First-principles data

Task: estimate the GGA-PBEsol result for rhombohedral Ni3PdCo (space group R3m).
Answer: compression modulus 223 GPa

Task: estimate the r²SCAN result for hexagonal AgGdSi (space group P-62m).
Answer: compression modulus 91 GPa